Relaxed structures from a DFT study of an O vacancy holding one H in amorphous Ga-Sn-Zn oxide (Ga:Sn:Zn = 1:2:4)

They can include metastable forms and reference structures, such as a clean host or a free molecule. Learned potentials proposed many of the starting structures, and made any amorphous part.

A periodic cell (Ga10HO94Sn20Zn40, net moment 1 μB), relaxed in r2SCAN:
165
Lattice="12.6784 0 0 0 12.6784 0 0 0 12.6784" pbc="T T T"
Sn 7.147 7.139 0.011
O 8.91 10.277 0.141
O 6.076 1.767 0.211
O 2.78 9.104 0.207
O 12.46 9.588 0.184
O 5.506 6.033 0.455
Zn 2.652 0.48 0.596
O 8.343 0.492 0.833
Zn 5.035 11.063 0.849
Zn 11.657 12.51 0.761
O 10.637 7.66 0.88
O 10.304 2.665 1.012
Zn 3.158 3.546 0.98
O 0.933 6.611 1.133
Sn 12.403 3.011 1.152
Zn 8.737 4.029 1.323
Zn 8.774 11.444 1.645
Sn 12.476 8.243 1.742
O 1.474 3.706 1.912
O 7.669 7.712 1.891
Sn 6.822 1.314 2.042
O 11.7 4.625 2.029
O 12.405 1.251 2.125
O 5.935 12.223 2.082
Ga 4.895 5.93 2.174
Zn 3.128 8.996 2.212
O 4.319 4.203 2.307
Zn 9.519 7.027 2.308
O 10.619 11.995 2.316
O 2.69 0.445 2.517
O 7.571 3.097 2.5
O 4.08 10.589 2.551
Zn 10.144 1.247 2.679
O 4.277 7.529 2.723
O 1.309 8.936 2.816
Sn 0.724 5.352 2.875
O 9.142 5.258 2.964
O 11.162 9.245 3.044
Ga 1.04 0.651 3.313
O 11.983 6.881 3.27
O 8.196 10.544 3.269
O 5.211 1.668 3.368
Ga 7.71 8.811 3.388
Sn 4.464 12.339 3.48
O 8.134 0.669 3.618
Zn 10.703 4.356 3.725
Ga 5.186 3.482 3.776
O 5.934 5.579 3.751
O 2.201 6.013 4.024
Sn 11.293 10.953 4
O 10.313 2.491 4.232
O 0.443 11.74 4.158
O 9.091 7.777 4.254
Zn 1.628 7.823 4.384
Zn 8.351 2.407 4.461
Zn 5.016 7.348 4.484
O 12.474 4.54 4.63
Sn 7.765 5.287 4.583
O 1.049 1.837 4.674
O 6.487 8.542 4.746
Sn 11.068 7.795 4.827
Sn 7.901 11.743 4.935
O 5.915 11.832 4.925
O 6.755 3.389 5.031
O 9.992 12.03 5.059
O 3.351 12.498 5.213
O 3.918 3.464 5.275
Zn 2.801 1.782 5.419
Zn 12.026 2.421 5.393
Zn 1.946 11.105 5.359
O 2.179 9.223 5.525
Zn 3.017 5.246 5.622
O 11.326 9.621 5.655
O 0.19 7.344 5.857
O 10.528 6.142 6.002
O 4.206 6.785 6.142
O 8.298 10.17 6.203
O 7.499 6.31 6.301
Zn 5.475 2.9 6.415
Sn 12.431 5.426 6.497
Sn 7.614 8.328 6.454
Zn 4.939 11.81 6.581
O 8.275 0.54 6.731
Zn 3.54 8.499 6.712
O 11.625 0.923 6.783
H 8.887 3.738 6.788
Ga 10.063 12.625 6.827
Zn 0.692 8.995 6.966
O 12.3 3.472 7.104
O 1.76 5.268 7.189
O 5.129 1.258 7.337
O 2.19 1.607 7.342
Zn 10.328 9.57 7.426
O 4.186 10.175 7.427
O 1.381 11.075 7.358
Zn 0.754 0.196 7.511
O 5.954 4.496 7.537
Zn 5.421 6.391 7.664
Zn 1.556 3.391 7.753
Ga 7.851 4.101 7.88
Zn 9.732 6.253 7.886
O 9.082 8.097 7.914
O 6.304 8.117 8.01
O 6.262 11.643 8.04
O 10.3 11.38 8.129
O 2.281 8.354 8.306
Zn 11.689 1.95 8.439
O 12.056 9.142 8.381
Sn 6.99 0.708 8.481
Ga 3.627 1.182 8.467
O 11.626 5.873 8.468
O 7.053 2.685 8.788
Zn 5.856 9.928 8.778
Sn 2.705 10.38 8.828
Zn 2.392 6.461 8.919
Ga 5.21 3.785 9.09
O 8.44 5.323 9.14
O 4.191 5.561 9.166
O 12.616 0.3 9.295
O 3.306 12.303 9.317
Zn 12.084 10.957 9.363
O 3.769 2.709 9.49
Zn 12.284 7.674 9.536
O 0.996 3.447 9.588
Zn 7.763 7.834 9.613
O 10.837 3.039 9.694
Zn 9.12 11.145 9.693
O 7.563 9.883 9.91
O 8.358 0.233 9.974
Sn 12.17 4.659 10.001
O 4.318 9.939 10.185
O 5.775 0.877 10.312
O 0.881 6.237 10.305
O 1.261 10.369 10.274
O 10.68 10.495 10.654
O 6.441 6.715 10.783
Zn 4.677 11.937 10.767
O 5.774 4.027 10.869
Zn 7.787 4.497 10.875
O 11.037 7.496 10.954
Zn 0.141 0.758 11.1
Zn 2.146 3.183 11.069
Sn 4.684 5.731 11.201
O 3.432 7.277 11.187
Zn 4.866 2.267 11.472
O 8.382 2.686 11.505
Sn 10.345 2.502 11.601
O 8.508 8.119 11.57
Sn 7.393 0.759 11.707
O 11.17 4.53 11.746
Ga 4.208 8.849 11.678
O 10.949 0.627 11.808
Ga 7.375 9.99 11.756
O 0.281 2.549 11.992
O 3.027 4.771 12.007
Sn 10.396 9.097 11.995
O 6.387 11.564 11.992
Zn 1.801 6.417 12.103
Zn 10.291 6.177 12.173
Sn 1.568 10.527 12.218
O 3.454 11.63 12.344
O 3.145 2.087 12.356
O 5.902 8.945 12.507
O 8.447 5.46 12.617
O 0.817 12.319 12.667

A periodic cell (Ga10HO94Sn20Zn40, net moment 1 μB), relaxed in HSE06:
165
Lattice="12.6784 0 0 0 12.6784 0 0 0 12.6784" pbc="T T T"
Sn 7.157 7.142 0.004
O 8.913 10.268 0.136
O 6.097 1.766 0.214
O 2.796 9.13 0.192
O 12.483 9.579 0.177
O 5.524 6.044 0.455
Zn 2.642 0.489 0.597
O 8.335 0.479 0.827
Zn 5.019 11.088 0.844
Zn 11.664 12.524 0.763
O 10.647 7.677 0.876
O 10.323 2.675 1.003
Zn 3.158 3.568 1
O 0.918 6.614 1.135
Sn 12.411 3.009 1.165
Zn 8.743 4.035 1.331
Zn 8.789 11.436 1.643
Sn 12.483 8.252 1.737
O 1.468 3.725 1.918
O 7.677 7.732 1.873
Sn 6.827 1.296 2.038
O 11.706 4.617 2.032
O 12.419 1.255 2.121
O 5.93 12.223 2.086
Ga 4.932 5.936 2.178
Zn 3.144 8.993 2.201
O 4.348 4.213 2.317
Zn 9.521 7.034 2.303
O 10.627 12.003 2.324
O 2.684 0.439 2.522
O 7.598 3.058 2.493
O 4.074 10.602 2.549
Zn 10.143 1.245 2.693
O 4.269 7.512 2.73
O 1.32 8.924 2.798
Sn 0.708 5.362 2.873
O 9.139 5.263 2.955
O 11.187 9.258 3.034
Ga 1.037 0.638 3.318
O 5.204 1.653 3.344
O 11.983 6.895 3.265
O 8.193 10.541 3.268
Ga 7.723 8.806 3.387
Sn 4.464 12.336 3.479
O 8.126 0.654 3.624
Zn 10.695 4.357 3.724
O 5.977 5.619 3.738
Ga 5.163 3.45 3.782
O 2.174 6.011 4.021
Sn 11.287 10.947 4
O 10.306 2.493 4.231
O 9.116 7.785 4.233
O 0.427 11.731 4.158
Zn 8.33 2.412 4.431
Zn 1.608 7.826 4.375
Zn 5.047 7.341 4.481
O 12.464 4.554 4.63
Sn 7.77 5.277 4.59
O 1.031 1.819 4.678
O 6.506 8.549 4.744
Sn 11.07 7.785 4.824
Sn 7.895 11.732 4.926
O 5.916 11.837 4.919
O 6.717 3.388 5.007
O 9.983 12.006 5.061
O 3.35 12.489 5.197
O 3.903 3.454 5.272
Zn 2.782 1.766 5.425
Zn 12.01 2.41 5.403
Zn 1.942 11.097 5.361
O 2.169 9.213 5.529
Zn 3.004 5.254 5.613
O 11.303 9.603 5.638
O 0.178 7.337 5.859
O 10.535 6.148 6.004
O 4.208 6.79 6.136
O 8.27 10.172 6.196
O 7.485 6.33 6.284
Zn 5.466 2.9 6.416
Sn 12.425 5.422 6.491
Sn 7.611 8.335 6.454
Zn 4.95 11.81 6.58
O 8.267 0.513 6.75
H 8.853 3.756 6.747
Zn 3.534 8.503 6.713
O 11.599 0.913 6.795
Ga 10.047 12.6 6.827
Zn 0.707 8.976 6.979
O 12.288 3.476 7.102
O 1.743 5.263 7.179
O 5.123 1.259 7.342
O 2.186 1.609 7.351
Zn 10.345 9.554 7.427
O 4.181 10.179 7.428
O 1.389 11.075 7.364
Zn 0.752 0.193 7.532
O 5.95 4.484 7.549
Zn 5.438 6.386 7.639
Zn 1.532 3.39 7.764
Ga 7.845 4.077 7.884
Zn 9.725 6.242 7.88
O 9.077 8.092 7.898
O 6.31 8.124 8.003
O 10.293 11.361 8.129
O 6.244 11.656 8.063
O 2.29 8.361 8.316
Zn 11.664 1.936 8.442
O 12.065 9.134 8.384
Sn 6.987 0.704 8.491
Ga 3.628 1.188 8.469
O 11.628 5.858 8.468
O 7.051 2.668 8.78
Zn 5.855 9.929 8.779
Sn 2.711 10.388 8.823
Zn 2.394 6.461 8.927
Ga 5.195 3.801 9.1
O 8.448 5.292 9.131
O 4.2 5.569 9.18
O 12.608 0.298 9.303
O 3.306 12.305 9.305
Zn 12.084 10.945 9.373
O 3.77 2.712 9.489
Zn 12.277 7.662 9.54
O 0.998 3.459 9.604
Zn 7.761 7.855 9.616
O 10.852 3.034 9.709
Zn 9.127 11.149 9.704
O 7.565 9.884 9.923
O 8.339 0.227 9.982
Sn 12.17 4.654 9.995
O 4.314 9.944 10.18
O 5.777 0.883 10.325
O 0.877 6.228 10.306
O 1.282 10.375 10.273
O 10.684 10.493 10.672
O 6.449 6.712 10.789
Zn 4.672 11.943 10.761
O 5.771 4.037 10.87
Zn 7.79 4.488 10.88
O 11.031 7.51 10.956
Zn 0.134 0.773 11.106
Zn 2.157 3.202 11.085
Sn 4.697 5.741 11.209
O 3.448 7.276 11.203
Zn 4.876 2.273 11.487
O 8.398 2.674 11.498
Sn 10.352 2.518 11.609
O 8.515 8.114 11.573
Sn 7.393 0.757 11.709
O 11.166 4.54 11.722
Ga 4.217 8.854 11.668
O 10.953 0.655 11.817
Ga 7.372 9.995 11.763
O 0.287 2.565 12.012
O 3.048 4.785 12.016
Sn 10.392 9.094 11.997
O 6.389 11.568 11.992
Zn 1.805 6.415 12.106
Zn 10.291 6.186 12.166
Sn 1.573 10.531 12.21
O 3.445 11.643 12.337
O 3.156 2.105 12.376
O 5.911 8.938 12.489
O 8.448 5.464 12.616
O 0.819 12.308 12.66

A periodic cell (Ga10HO94Sn20Zn40, charge -1), relaxed in r2SCAN:
165
Lattice="12.6784 0 0 0 12.6784 0 0 0 12.6784" pbc="T T T"
O 0.889 12.265 0.08
O 2.857 9.123 0.227
O 12.487 9.556 0.169
O 8.937 10.225 0.183
O 8.724 5.686 0.318
O 5.631 5.888 0.369
Zn 2.642 0.577 0.507
O 6.541 2.246 0.492
Zn 2.767 3.528 0.738
O 10.155 2.576 0.823
Zn 8.361 3.743 0.769
Sn 12.208 3.099 0.867
O 10.664 7.665 0.916
Zn 4.945 11.156 0.904
Zn 11.794 12.464 0.884
O 0.897 6.593 1.115
O 8.284 0.493 1.304
Zn 8.851 11.338 1.731
Sn 12.478 8.245 1.757
O 5.536 0.114 1.914
O 1.246 3.693 1.855
O 7.72 7.635 1.921
O 3.926 4.314 2.03
O 11.498 4.6 2.04
Ga 4.764 5.927 1.967
Zn 9.454 6.603 2.024
O 12.276 1.384 2.101
Zn 3.132 9.034 2.218
O 10.637 11.965 2.372
O 2.617 0.579 2.459
Sn 6.82 1.594 2.47
Zn 10.128 1.298 2.588
O 7.668 3.481 2.621
O 4.3 7.532 2.598
O 4.145 10.616 2.558
O 1.31 8.979 2.81
Sn 0.599 5.297 2.871
O 11.134 9.212 3.09
Ga 0.954 0.798 3.251
O 12.022 6.902 3.302
O 7.934 10.542 3.252
Ga 7.747 8.74 3.377
Sn 4.289 12.423 3.444
Ga 4.422 3.661 3.623
O 9.26 5.545 3.57
O 5.185 2.002 3.683
O 5.618 5.308 3.657
Zn 10.637 4.21 3.756
O 8.012 0.765 3.878
O 2.147 5.991 3.952
Sn 11.32 10.915 4.034
O 0.397 11.832 4.121
Sn 7.517 4.9 4.208
O 10.344 2.363 4.292
Zn 4.918 7.256 4.391
Zn 1.585 7.792 4.362
O 6.48 8.291 4.641
O 1.063 1.911 4.655
O 12.422 4.522 4.652
O 9.081 8.233 4.69
O 5.762 11.949 4.829
Sn 11.07 7.792 4.858
Sn 7.731 11.665 4.973
O 9.851 11.715 5.094
O 3.161 12.411 5.101
Zn 8.681 2.018 5.287
O 3.63 3.61 5.262
Zn 1.823 11.04 5.293
Zn 12.048 2.373 5.423
O 7.179 3.32 5.412
O 2.21 9.196 5.464
Zn 2.724 1.681 5.582
Zn 2.866 5.381 5.678
O 11.485 9.606 5.729
O 0.227 7.306 5.885
O 7.577 5.971 5.968
Zn 5.396 2.858 6.097
O 10.563 6.193 6.081
O 4.139 6.852 6.086
Sn 7.707 8.086 6.277
O 7.602 10.191 6.428
O 8.336 0.49 6.542
Sn 12.39 5.396 6.526
Zn 4.815 12.036 6.521
Zn 3.64 8.627 6.64
O 11.553 0.833 6.794
O 4.446 1.366 6.777
Ga 10.063 12.443 6.798
H 9.126 3.51 6.888
Zn 0.747 8.959 6.987
O 12.217 3.432 7.122
O 1.683 5.254 7.25
Ga 7.663 4.188 7.261
O 5.697 4.536 7.301
O 1.863 1.51 7.408
O 4.32 10.26 7.39
O 1.42 10.987 7.36
Zn 0.606 0.019 7.577
Zn 10.455 9.446 7.553
Zn 1.501 3.364 7.735
Zn 5.312 6.418 7.653
O 9.109 8.056 7.831
Zn 9.754 6.167 7.891
O 6.406 8.022 7.892
Zn 6.305 10.238 8.159
O 10.223 11.267 8.153
O 5.954 12.173 8.157
Ga 3.46 1.148 8.329
O 6.783 2.63 8.319
O 2.393 8.379 8.261
Zn 11.648 1.924 8.448
O 12.139 9.068 8.472
Sn 7.447 0.724 8.636
O 11.603 5.763 8.567
O 8.246 5.298 8.681
Sn 2.814 10.364 8.832
Ga 5.204 3.649 8.864
Zn 2.397 6.503 8.908
O 4.165 5.628 9.117
O 3.702 2.69 9.281
O 3.212 12.343 9.318
O 12.517 0.214 9.365
Zn 7.739 7.969 9.474
Zn 12.161 10.869 9.503
O 0.988 3.309 9.582
Zn 12.292 7.562 9.578
O 7.567 10.098 9.834
Zn 9.169 11.396 9.835
O 10.879 2.928 9.877
Sn 12.251 4.554 10.078
O 4.319 10.019 10.233
O 0.935 6.212 10.281
O 1.323 10.33 10.283
Zn 7.713 4.641 10.379
O 5.745 3.976 10.648
O 6.664 6.472 10.724
O 10.669 10.469 10.674
Zn 4.63 12.008 10.683
O 5.877 0.845 10.761
Zn 2.402 3.066 10.862
O 8.748 0.416 11.038
O 11.025 7.424 10.987
Zn 0.301 0.854 11.089
Sn 4.732 5.697 11.091
O 3.518 7.263 11.243
O 8.482 8.199 11.439
Sn 9.955 2.017 11.46
O 8.46 3.318 11.5
Zn 5.192 2.446 11.726
Ga 4.254 8.87 11.653
Ga 7.42 9.898 11.707
O 3.035 4.762 11.838
O 11.26 0.646 11.945
O 11.694 4.552 11.978
Sn 10.415 9.055 12.006
O 0.79 2.41 12.138
Zn 1.816 6.38 12.089
Sn 1.627 10.521 12.224
Sn 7.197 0.513 12.268
O 3.429 2.087 12.298
Zn 10.599 6.062 12.309
O 6.413 11.352 12.32
O 3.463 11.679 12.324
O 5.986 8.753 12.367
Sn 7.244 7.085 12.64

A periodic cell (Ga10HO94Sn20Zn40, charge -1), relaxed in HSE06:
165
Lattice="12.6784 0 0 0 12.6784 0 0 0 12.6784" pbc="T T T"
O 0.901 12.258 0.051
O 2.864 9.121 0.167
O 12.504 9.556 0.161
O 8.983 10.228 0.196
O 5.642 5.925 0.328
O 8.726 5.731 0.353
Zn 2.64 0.58 0.521
O 6.534 2.247 0.531
Zn 2.788 3.575 0.732
O 10.193 2.605 0.839
Zn 8.379 3.785 0.824
Sn 12.239 3.113 0.864
O 10.67 7.69 0.928
Zn 4.955 11.219 0.897
Zn 11.816 12.48 0.869
O 0.889 6.608 1.099
O 8.285 0.541 1.364
Sn 12.484 8.255 1.748
Zn 8.867 11.37 1.726
O 1.26 3.733 1.841
Ga 4.812 5.947 1.939
O 7.685 7.693 1.896
O 5.48 0.189 1.996
O 3.962 4.345 2.013
O 11.521 4.611 2.026
Zn 9.407 6.67 2.043
O 12.319 1.392 2.082
Zn 3.146 8.993 2.159
O 10.661 11.983 2.366
O 2.614 0.515 2.479
Sn 6.814 1.633 2.521
O 4.169 10.575 2.521
Zn 10.165 1.321 2.552
O 4.308 7.516 2.599
O 7.686 3.5 2.668
O 1.329 8.976 2.774
Sn 0.593 5.316 2.864
O 11.155 9.225 3.077
O 7.948 10.589 3.248
Ga 0.953 0.767 3.259
O 12.029 6.924 3.302
Ga 7.71 8.796 3.351
Sn 4.261 12.316 3.464
Ga 4.428 3.738 3.623
O 5.657 5.335 3.639
O 9.249 5.565 3.575
Zn 10.633 4.226 3.727
O 5.288 2.147 3.803
O 7.957 0.774 3.933
O 2.118 6.008 3.946
Sn 11.3 10.914 4.024
O 0.374 11.814 4.132
O 10.364 2.369 4.26
Sn 7.53 4.947 4.276
Zn 1.537 7.808 4.347
Zn 4.988 7.266 4.386
O 1.063 1.894 4.646
O 12.412 4.539 4.642
O 9.056 8.253 4.649
O 6.429 8.471 4.621
Sn 11.033 7.785 4.839
O 5.743 11.92 4.834
Sn 7.719 11.677 4.975
O 9.85 11.73 5.075
O 3.145 12.384 5.105
O 3.615 3.642 5.244
Zn 8.745 1.975 5.293
Zn 1.788 11.024 5.328
Zn 12.052 2.377 5.41
O 7.333 3.375 5.503
O 2.173 9.173 5.489
Zn 2.735 1.692 5.561
Zn 2.844 5.404 5.67
O 11.435 9.587 5.702
O 7.392 6.167 5.889
O 0.168 7.301 5.882
Zn 5.42 2.818 5.976
O 10.528 6.173 6.051
O 4.178 6.827 6.072
Sn 7.673 8.181 6.242
O 7.619 10.237 6.435
Sn 12.36 5.401 6.515
Zn 4.799 12.018 6.522
O 8.325 0.439 6.56
Zn 3.616 8.574 6.651
O 11.522 0.84 6.791
O 4.454 1.365 6.763
Ga 10.061 12.41 6.793
Zn 0.739 8.921 7.001
H 9.197 3.085 7.075
O 12.188 3.446 7.106
O 1.648 5.264 7.229
O 5.773 4.362 7.315
O 1.866 1.534 7.383
Ga 7.733 3.77 7.439
O 4.264 10.241 7.372
O 1.38 10.995 7.37
Zn 5.495 6.293 7.492
Zn 10.458 9.414 7.537
Zn 0.6 0.053 7.587
Zn 1.457 3.374 7.729
Zn 9.679 6.142 7.835
O 9.08 8.043 7.804
O 6.397 8.049 7.879
O 10.265 11.238 8.137
Zn 6.191 10.184 8.214
O 5.875 12.123 8.198
Ga 3.452 1.153 8.301
O 2.379 8.373 8.273
Zn 11.584 1.935 8.433
O 6.792 2.466 8.476
O 12.13 9.047 8.47
O 8.278 5.105 8.61
O 11.564 5.753 8.559
Sn 7.438 0.552 8.676
Sn 2.781 10.365 8.809
Ga 5.183 3.615 8.887
Zn 2.448 6.484 8.903
O 4.233 5.593 9.069
O 3.703 2.648 9.312
O 3.173 12.344 9.277
O 12.49 0.232 9.354
Zn 7.739 8.055 9.459
Zn 12.142 10.868 9.48
O 0.979 3.334 9.58
Zn 12.271 7.54 9.576
Zn 9.175 11.395 9.809
O 10.872 2.938 9.888
O 7.544 10.107 9.868
Sn 12.239 4.563 10.063
O 4.304 10.039 10.197
O 0.937 6.203 10.254
O 1.321 10.342 10.274
Zn 7.712 4.652 10.387
O 5.744 3.964 10.658
O 6.709 6.456 10.7
O 10.659 10.471 10.675
Zn 4.572 12.034 10.654
O 5.863 0.797 10.841
Zn 2.395 3.08 10.867
Sn 4.759 5.701 11.046
O 11.038 7.434 11.016
O 8.739 0.519 11.082
Zn 0.274 0.87 11.078
O 3.552 7.262 11.177
O 8.495 8.219 11.446
Sn 9.961 2.074 11.491
O 8.5 3.396 11.556
Ga 4.265 8.873 11.601
Ga 7.449 9.918 11.743
Zn 5.19 2.432 11.751
O 3.06 4.784 11.814
O 11.25 0.688 11.956
O 11.697 4.555 11.959
Sn 10.431 9.062 12.009
O 0.787 2.425 12.128
Zn 1.819 6.382 12.06
Sn 1.63 10.52 12.204
Sn 7.216 0.541 12.318
O 3.418 2.102 12.326
Zn 10.623 6.071 12.349
O 5.994 8.758 12.313
O 3.465 11.68 12.322
O 6.514 11.364 12.454
Sn 7.256 7.104 12.613

A periodic cell (Ga10O95Sn20Zn40), relaxed in r2SCAN:
165
Lattice="12.6784 0 0 0 12.6784 0 0 0 12.6784" pbc="T T T"
O 8.93 10.304 0.094
O 0.836 12.266 0.099
O 2.819 9.154 0.227
O 12.454 9.533 0.165
O 8.742 5.597 0.255
O 6.021 1.746 0.358
O 10.325 2.706 0.419
O 5.623 5.943 0.428
Zn 2.647 0.547 0.568
Sn 12.258 3.14 0.839
Zn 8.607 3.68 0.794
Zn 11.665 12.541 0.839
O 8.359 0.516 0.884
Zn 3.034 3.643 0.912
O 10.636 7.643 0.911
Zn 5.029 11.179 0.88
O 0.886 6.603 1.149
Zn 8.801 11.425 1.622
O 1.324 3.747 1.766
O 7.827 7.736 1.847
Sn 12.435 8.222 1.768
Zn 9.42 6.54 2.046
O 12.239 1.372 2.057
O 11.501 4.518 2.088
Ga 4.936 5.991 2.131
Sn 6.882 1.404 2.222
Zn 3.073 9.041 2.217
O 6.032 12.253 2.159
O 4.179 4.324 2.289
O 7.692 3.206 2.371
O 10.634 11.922 2.38
O 2.619 0.439 2.495
O 4.093 10.613 2.534
O 4.184 7.548 2.656
O 1.247 8.993 2.821
Sn 0.587 5.283 2.87
Zn 10.244 1.002 3.116
O 11.101 9.178 3.111
Ga 0.927 0.714 3.175
O 8.215 10.511 3.232
O 5.053 1.635 3.279
O 11.952 6.849 3.283
Ga 7.798 8.733 3.376
O 9.196 5.405 3.532
O 6.138 5.98 3.532
Sn 4.441 12.339 3.476
Ga 4.699 3.363 3.717
O 8.13 0.756 3.826
Zn 10.618 4.172 3.816
O 2.108 5.984 3.963
Sn 11.336 10.872 4.058
O 0.424 11.783 4.13
Zn 1.616 7.807 4.342
O 10.408 2.343 4.423
Zn 5.053 7.474 4.383
Sn 7.551 5.026 4.538
O 0.992 1.851 4.568
O 6.239 3.508 4.745
O 12.435 4.513 4.669
O 9.027 8.022 4.665
O 6.492 8.677 4.714
Sn 11.039 7.754 4.844
Sn 7.878 11.629 4.888
O 5.913 11.92 4.947
O 10.006 12.002 5.069
O 3.359 12.478 5.226
Zn 8.621 2.04 5.285
O 3.608 3.414 5.28
Zn 1.93 11.113 5.303
Zn 2.651 1.653 5.413
Zn 12.093 2.409 5.474
O 2.213 9.236 5.456
Zn 2.918 5.322 5.577
O 11.393 9.597 5.716
O 0.223 7.335 5.847
O 8.529 3.834 5.953
O 4.184 6.828 6.023
O 10.571 6.185 6.111
O 7.314 6.204 6.228
Zn 5.296 2.892 6.284
Sn 7.72 8.288 6.336
O 8.183 10.264 6.326
Sn 12.441 5.425 6.515
Zn 3.596 8.572 6.641
Zn 5.026 11.854 6.626
O 8.386 0.664 6.774
O 11.645 0.917 6.871
Zn 0.708 9.006 6.924
Ga 10.118 12.575 6.853
O 12.322 3.471 7.145
O 1.769 5.278 7.211
O 2.128 1.552 7.329
O 1.432 11.057 7.341
O 5.18 1.366 7.405
Zn 5.498 6.44 7.435
O 4.276 10.22 7.432
Zn 0.706 0.125 7.548
Ga 7.711 4.31 7.51
O 5.773 4.4 7.499
Zn 10.377 9.54 7.499
Zn 1.601 3.393 7.757
O 6.376 8.139 7.932
O 9.099 8.092 7.896
Zn 9.828 6.281 7.955
O 2.34 8.416 8.239
O 10.278 11.363 8.176
O 6.323 11.798 8.153
Ga 3.599 1.186 8.414
O 12.117 9.129 8.4
Sn 7.059 0.872 8.531
Zn 11.804 2.038 8.525
O 11.667 5.829 8.537
O 7.584 2.769 8.632
Zn 5.934 9.968 8.706
Sn 2.75 10.383 8.824
O 8.397 5.319 8.891
Zn 2.372 6.559 8.868
Ga 4.795 4.014 8.992
O 4.166 5.758 9.127
O 12.598 0.267 9.331
O 3.34 12.324 9.296
O 3.556 2.763 9.366
Zn 12.11 10.923 9.422
Zn 7.748 7.865 9.546
O 0.93 3.361 9.562
Zn 12.306 7.677 9.572
Zn 9.129 11.178 9.761
O 10.816 3.041 9.866
O 7.563 9.956 9.902
Sn 12.271 4.686 10.087
O 8.53 0.401 10.213
Zn 7.718 4.04 10.239
O 4.356 9.955 10.179
O 5.837 0.985 10.338
O 0.975 6.301 10.26
O 1.304 10.399 10.286
O 10.667 10.343 10.588
O 5.692 4.02 10.652
Zn 4.66 11.963 10.741
O 6.529 6.669 10.756
Zn 2.157 3.097 11.04
O 11.032 7.403 10.951
Zn 0.22 0.657 11.135
Sn 4.739 5.797 11.204
Sn 10.005 1.886 11.292
O 3.48 7.311 11.282
O 8.504 8.159 11.509
Zn 4.966 2.41 11.559
O 8.19 2.727 11.586
Ga 4.255 8.897 11.706
O 11.011 0.285 11.753
Ga 7.388 9.926 11.756
Sn 7.236 0.669 11.869
O 3.056 4.785 11.909
O 0.565 2.31 12.016
O 11.931 4.738 12.017
Sn 10.392 9.021 11.998
O 6.338 11.511 11.994
Zn 1.783 6.396 12.118
Sn 1.563 10.513 12.249
Zn 10.598 6.062 12.299
O 3.477 11.684 12.331
O 3.267 2.13 12.361
O 5.962 8.874 12.496
Sn 7.263 7.071 12.658
